* reaction 3 Mo(C6H6)2(g) + SiH3CH3(g) → Mo3Si(s) + 37/6 C6H6(g) + 5/2 H2(g): r2SCAN+rVV10//rev-vdW-DF2 (remark: this method missed its lab check, putting depositions too far uphill) reaction energy without zero-point or thermal corrections -5.04 eV, reaction free energy at 200 °C with each gas at 1 bar -8.31 eV, reaction free energy at 300 °C with each gas at 1 bar -8.95 eV, reaction free energy at 400 °C with each gas at 1 bar -9.59 eV
* reaction Ru(EtCp)2(g) + 5/2 (CH3)3CNH2(g) → Ru(s) + 43/4 C2H4(g) + 5/2 HCN(g): rev-vdW-DF2 (remark: this method missed its lab check, putting depositions too far uphill) reaction energy without zero-point or thermal corrections 12.72 eV, reaction free energy at 200 °C with each gas at 1 bar 3.90 eV, reaction free energy at 300 °C with each gas at 1 bar 2.27 eV, reaction free energy at 400 °C with each gas at 1 bar 0.67 eV
* reaction Ni(EtCp)2(g) + 4 SiH3Cl(g) → NiSi2(s) + 2 cyclo[C(CCH2)CHCHCHCH](g) + 2 SiCl2(g) + 9 H2(g): rev-vdW-DF2 (remark: this method missed its lab check, putting depositions too far uphill) reaction energy without zero-point or thermal corrections 6.43 eV, reaction free energy at 200 °C with each gas at 1 bar 0.56 eV, reaction free energy at 300 °C with each gas at 1 bar -0.44 eV, reaction free energy at 400 °C with each gas at 1 bar -1.46 eV
* reaction Rh(Me-amd)(CO)2(g) + 2 (CH3)2NNH2(g) → Rh(s) + 2 CH3NCH2(g) + 4 HCN(g) + 2 CO(g) + 11/2 H2(g), Me-amd: N,N'-dimethylacetamidinate: RPBE//rev-vdW-DF2 (remark: this method missed its lab check, putting depositions too far uphill) reaction energy without zero-point or thermal corrections 7.24 eV, reaction free energy at 200 °C with each gas at 1 bar -1.49 eV, reaction free energy at 300 °C with each gas at 1 bar -2.95 eV, reaction free energy at 400 °C with each gas at 1 bar -4.43 eV